Simulation summary

## La3RuTe2 in I4/mmm
r2SCAN+rVV10 results
ω$_p$: 2.81 eV
root mean square (RMS) electron velocity on the Fermi surface: 4.72 ×10⁵ m/s
interconnect figure of merit ρλ: 32.1 ×10⁻¹⁶ Ω m²
min. plasma freq.: 1.18 eV
Drude plasma energy (maximum over directions): 3.34 eV
ρλ along the most favorable axis: 23.2 ×10⁻¹⁶ Ω m²